Calculated properties

* trigonal MgLaPd₂Ge₂ [P3̄m1, No. 164], (101̄0) facet, thickness t = 3.7 Å: HSE06 (remark: doubtful: it includes the strain energy of another functional's geometry) surface energy 1.35 J/m²